Q: What does Boltzmann equation in PET-MAD, on a structure that the potential relaxed and DFT didn't give for GeO4Ti in Cmmm, no. 65 (temperature: 300)?
A: The average lattice thermal conductivity at 300 K from the Boltzmann transport equation with a machine-learned potential is 17.30 W/m-K, the maximum directional lattice thermal conductivity κ_lat at T = 300 K (BTE with MLIP force constants) is 25.17 W/m-K, the smallest eigenvalue of κ_lat (ML potential, phonon BTE, T = 300 K) is 12.12 W/m-K, the highest-to-lowest directional ratio of lattice thermal conductivity κl at 300 K obtained by solving the BTE with a machine learning potential (MLP) is 2.08, the average lattice thermal conductivity without isotope scattering at 300 K from the Boltzmann transport equation with a machine-learned interatomic potential is 17.57 W/m-K and the avg. phonon linewidth/frequency (300 K, BTE, ML potential) is 2.45 %.

Q: What does GGA-PBEsol give for the (120) AlB8LiY2 surface in Amm2, no. 38?
A: The work function φ is 3.83 eV.

Q: What does r²SCAN give for Au3S3Sb in R3c, no. 161?
A: The formation enthalpy is -0.18 eV per atom.

Q: What does r2SCANh give for BMoO4 in I41/amd, no. 141?
A: The largest atom-resolved magnetic moment is 0.55 μ_B, the saturation magnetisation μ_0M_s is 0.00 T and the energy of the lowest non-ferromagnetic order relative to the ferromagnetic state is -63 meV per magnetic atom.